According to ωB97X-D3(BJ), gaseous ReH⁻ (sextet, anion of: rhenium monohydride) has an interatomic distance d(Re-H) of 1.778 angstrom.